Computed values

According to r2SCAN+U shifted to the HSE06 gap, MgCoCr4O8 (I-4m2, #119) has an E_onset (direct absorption, α = 10/μm) of 4.76 eV, an optical absorption coefficient for vertical transitions at a wavelength of 589 nm of 0.00 per μm and a limiting efficiency of a 0.5-micrometre-thick solar cell based on the direct absorption spectrum of 0.0 %.